Calculated properties

ordered MnSe0.5Te0.5 (space group P4/mmm, no. 123) by MACE-MPA-0 (machine-learned potential) (remark: not the ground state; without LO-TO splitting) → maximum zone-center phonon frequency (no LO-TO splitting) 179 cm^-1
Mg3Zn3S5Se (space group P3m1, no. 156), ε_[11-20] = -0.75%, uniaxial by PET-MAD-S 1.6 (machine-learned potential) → cell volume per atom 21.6 Å³/atom
SnNCl (space group P3m1, no. 156), ε_[1-100] = -2%, uniaxial by PBE+D3(BJ) → energy difference ΔE with respect to the unstrained lattice 2.152 meV/atom, uniaxial stress (+ tensile, − compressive) -1.945 GPa
cubic silver tantalate, using the KTaO3 cell parameters by GW (G0W0 from PBE) → theoretical minimum direct band gap 3.463 eV
In3NAs2 (space group I-4m2) by PET-OMat-S (machine-learned potential) → Voigt–Reuss–Hill shear modulus 28.45 GPa, Young's modulus (Voigt–Reuss–Hill average) 74.05 GPa, stiffness matrix element C11 112.7 GPa, stiffness matrix element C12 29.02 GPa, stiffness matrix element C13 49.03 GPa, stiffness matrix element C33 81.19 GPa
ScGe2GaTe5 (space group P3m1) by rev-vdW-DF2 → density 5.955 g/cm³, average nearest-neighbor distance 2.845 Å, cell length a 4.116 Å, unit cell dimension c 17.07 Å, avg. NN distance at the Ga site (6 neighbors) 2.963 Å
SnTiC2 (space group R-3m, no. 166), -1.2% equibiaxial strain in (0001) by GGA-PBE → cell volume per atom 11.9 Å³/atom
Zr2VWSe8, ultrathin sheet, +3.6% in-plane biaxial strain by r²SCAN (remark: not the ground state) → mean density of states in a window of roughly ±0.2 eV centred on E_F 0.382 states/eV per atom, electron spin polarization in an energy window around E_F 75.72 %, largest on-site spin moment 1.738 μ_B
gamma-CuTi-type ZrAg by GGA-PBEsol → mean density of states in a window of roughly ±0.2 eV centred on E_F 0.562 states/eV per atom, ⟨v_F⟩ 4.781 10⁵ m/s, intraband plasma frequency ω_p (isotropic average) 4.596 eV, free-carrier plasma energy in the ab plane 4.702 eV, c-axis Drude plasma frequency 4.377 eV, direction-averaged ρλ 12.72 10⁻¹⁶ Ω m²
ordered Ta0.5Nb0.5P (space group C2/m, no. 12) by DFT-LDA → mean density of states in a window of roughly ±0.2 eV centred on E_F 0.599 states/eV per atom
MnCoNi2 (space group Pmmm, no. 47) by r²SCAN → mean density of states in a window of roughly ±0.4 eV centred on E_F 0.804 states/eV per atom, largest on-site spin moment 3.740 μ_B
Au2Pb (space group Fd-3m, no. 227), (001) biaxial strain, ε_∥ = +1.6%, ε_⊥ = 0 by GGA-PBEsol → average in-plane normal stress (+ tensile, − compressive) 3.388 GPa
ordered GaTe0.5Se0.5 (space group P3m1, no. 156), -1.2% equibiaxial strain in (0001) by PBE+D3(BJ) → cell volume per atom 26.7 Å³/atom
ordered TlCl0.5Br0.5 (space group R-3m, no. 166) by PET-OMat-S (machine-learned potential) → cell volume per atom 36.7 Å³/atom
VNbO4 (space group P-4m2) by optB86b-vdW → net magnetization 0.33 Bohr magnetons per atom
TiTa2Nb2N5 (space group I4/mmm) by GGA-PBE (remark: doubtful) → mean density of states in a window of roughly ±0.2 eV centred on E_F 0.467 states/eV per atom